Formula  Case  Theory  Remark  Result
reaction (Cp)* → cyclo[CCHCHCHCH]* + H* on Al/Ni-terminated NiAl(110) precovered with 12.8 Al per nm²  A = 0.94 nm²  harmonic transition-state theory on RPBE//rev-vdW-DF2  -  log10 of the backward rate constant in s⁻¹ (300 °C, per site at unit coverages) 5.1
the reaction MoNI3* → MoI3* + N* on Mo/N-terminated β-Mo2N(001)  -  harmonic transition-state theory on rev-vdW-DF2  this method missed its lab check on barriers; the barrier may be far too high, as the path may not begin at the reactant's lowest pose; only an estimate, as no saddle converged  log10 of the backward rate constant in s⁻¹ (300 °C, per site at unit coverages) 7.6
surface reaction AlBr2_ads → AlBr_ads + Br_ads on single-crystal Mo(321)  -  harmonic transition-state theory on RPBE//rev-vdW-DF2  no saddle, as the path falls straight to the products; a reactant or product has no intact minimum  log10 of the backward rate constant in s⁻¹ (300 °C, per site at unit coverages) 4.9
dissociation of adsorbed SiO into adsorbed O and Si on Si-terminated tetragonal MoSi2(112)  -  harmonic transition-state theory on r2SCAN+rVV10//rev-vdW-DF2  the same calculation in rev-vdW-DF2 missed its lab check on barriers  log10 of the backward rate constant in s⁻¹ (300 °C, per site at unit coverages) 4.9; log10 of the reaction probability per collision from the gas (300 °C) 0.0